Calculated properties

Task: estimate the PBE0-D3(BJ)//ωB97X-D3(BJ) result for gaseous BCl2(NSi2H6) (name: dichloro(disilylamino)borane) (remark: not checked against measurements; the ion is at best metastable).
Answer: electron affinity (adiabatic) 0.14 eV and VDE (anion) 1.86 eV

Task: estimate the ωB97M-V//ωB97X-D3(BJ) result for the gas-phase dissociation CH2Ph⁻ → C7H6 (SMILES [CH]c1ccccc1) + H⁻ (parent molecule: benzyl radical) (remark: not checked against measurements; a ground state's spin is unsure).
Answer: fragmentation energy at 0 K 4.82 eV

Q: What does HSE06+D3(BJ) give for an O dangling bond (backed by three Hf) near the interface of amorphous HfO2 on monolayer WS2 (1.5 Å into the amorphous HfO2 from interface 2) (remark: one site in one model; the defect moves or rebonds away from this site; this method missed its lab check)?
A: The trap energy above the valence band of 1L WS2, +1/-1 transition is 0.15 eV, the transition level below conduction band of monolayer WS2 (+1/-1) is 1.91 eV, the thermodynamic transition level ε(+1/-1) relative to the valence band maximum of amorphous HfO2 is 1.49 eV and the Ec − E(+1/-1), amorphous HfO2 is 4.06 eV.

Task: estimate the LAK result for RbAu4In6 (No. 187) (r2SCAN structure).
Answer: resistivity–mean free path product for transport along a, constant-λ approximation 22.3 ×10⁻¹⁶ Ω m², c-axis ρ₀λ figure of merit in the constant-mean-free-path approximation 12.6 ×10⁻¹⁶ Ω m² and resistivity times electron mean free path (same λ for all states, from the directional mean of the conductivity) 17.7 ×10⁻¹⁶ Ω m²